At the r2SCAN+rVV10 level, AgSn<sub>2</sub>Bi [P4/mmm, no. 123] shows a V<sub>zz</sub> at the Sn nucleus of 1.16 ×10²¹ V/m², an EFG asymmetry parameter η at the Sn site of 0.00, a V<sub>zz</sub> at the Bi nucleus of 13.7 ×10²¹ V/m², an EFG asymmetry parameter η at the Bi site of 0.00, a magnitude of C<sub>Q</sub>(Bi) of 140 MHz and a Bi NQR frequency ν<sub>NQR</sub> (highest line) of 23.4 MHz.
At the r2SCAN+rVV10 level, C11H17NO2 [P21] shows a V<sub>zz</sub> at the N nucleus of -7.91 ×10²¹ V/m², an EFG asymmetry parameter η at the N site of 0.25, a magnitude of C<sub>Q</sub>(N) of 3.91 MHz and a N NQR frequency ν<sub>NQR</sub> (highest line) of 3.18 MHz.
According to DFT-r2SCAN, Ba<sub>12</sub>Ag<sub>6</sub>Sn [Im-3, no. 204] has a V<sub>zz</sub> at the Ba nucleus of 3.87 ×10²¹ V/m², an EFG asymmetry parameter η at the Ba site of 0.88, a magnitude of C<sub>Q</sub>(Ba) of 22.1 MHz, a Ba NQR frequency ν<sub>NQR</sub> (highest line) of 12.4 MHz, a V<sub>zz</sub> at the Ag nucleus of 7.95 ×10²¹ V/m² and an EFG asymmetry parameter η at the Ag site of 0.61.
At the DFT-r2SCAN level, YSc3Al8 [R3m] shows a V<sub>zz</sub> at the Y nucleus of -0.45 ×10²¹ V/m² and an EFG asymmetry parameter η at the Y site of 0.00.
According to DFT-r2SCAN, Ti<sub>5</sub>GaSn<sub>2</sub> [I4/mcm, no. 140] has a V<sub>zz</sub> at the Ga nucleus of 4.79 ×10²¹ V/m², an EFG asymmetry parameter η at the Ga site of 0.00, a magnitude of C<sub>Q</sub>(Ga) of 19.8 MHz, a Ga NQR frequency ν<sub>NQR</sub> (highest line) of 9.90 MHz, a V<sub>zz</sub> at the Sn nucleus of 9.48 ×10²¹ V/m² and an EFG asymmetry parameter η at the Sn site of 0.54.
According to r2SCAN+rVV10, CsRbTl2Te2 [P-3m1] has a V<sub>zz</sub> at the Cs nucleus of 6.72 ×10²¹ V/m², an EFG asymmetry parameter η at the Cs site of 0.00, a magnitude of C<sub>Q</sub>(Cs) of 0.558 MHz, a Cs NQR frequency ν<sub>NQR</sub> (highest line) of 0.120 MHz, a V<sub>zz</sub> at the Rb nucleus of 4.53 ×10²¹ V/m² and an EFG asymmetry parameter η at the Rb site of 0.00.
According to DFT-r2SCAN, BaAgScS3 [P21/m] has a V<sub>zz</sub> at the Sc nucleus of -1.81 ×10²¹ V/m², an EFG asymmetry parameter η at the Sc site of 0.85, a magnitude of C<sub>Q</sub>(Sc) of 9.62 MHz and a Sc NQR frequency ν<sub>NQR</sub> (highest line) of 1.90 MHz.
At the DFT-r2SCAN level, BaNi2As4 [Immm] shows a V<sub>zz</sub> at the Ba nucleus of 5.60 ×10²¹ V/m², an EFG asymmetry parameter η at the Ba site of 0.67, a magnitude of C<sub>Q</sub>(Ba) of 31.9 MHz, a Ba NQR frequency ν<sub>NQR</sub> (highest line) of 17.1 MHz, a V<sub>zz</sub> at the Ni nucleus of 3.23 ×10²¹ V/m² and an EFG asymmetry parameter η at the Ni site of 0.91.
According to DFT-r2SCAN, V<sub>2</sub>WMo [P4/mmm, no. 123] has a V<sub>zz</sub> at the Mo nucleus of 1.03 ×10²¹ V/m², an EFG asymmetry parameter η at the Mo site of 0.00, a magnitude of C<sub>Q</sub>(Mo) of 0.550 MHz and a Mo NQR frequency ν<sub>NQR</sub> (highest line) of 0.165 MHz.
At the r2SCAN+U level, Na9FeMo6O24 [R-3] shows a V<sub>zz</sub> at the Fe nucleus of 1.35 ×10²¹ V/m² and an EFG asymmetry parameter η at the Fe site of 0.00.
At the DFT-r2SCAN level, YPd<sub>2</sub>Au<sub>3</sub> [Imm2, no. 44] shows a V<sub>zz</sub> at the Y nucleus of 0.86 ×10²¹ V/m², an EFG asymmetry parameter η at the Y site of 0.55, a V<sub>zz</sub> at the Pd nucleus of -10.2 ×10²¹ V/m², an EFG asymmetry parameter η at the Pd site of 0.02, a magnitude of C<sub>Q</sub>(Pd) of 163 MHz and a Pd NQR frequency ν<sub>NQR</sub> (highest line) of 48.8 MHz.
At the DFT-r2SCAN level, Li<sub>2</sub>PbSiSe<sub>2</sub>S<sub>2</sub> [C2, no. 5] shows a V<sub>zz</sub> at the Li nucleus of 0.163 ×10²¹ V/m², an EFG asymmetry parameter η at the Li site of 0.04, a magnitude of C<sub>Q</sub>(Li) of 0.158 MHz, a Li NQR frequency ν<sub>NQR</sub> (highest line) of 0.079 MHz, a V<sub>zz</sub> at the Pb nucleus of -7.35 ×10²¹ V/m² and an EFG asymmetry parameter η at the Pb site of 0.74.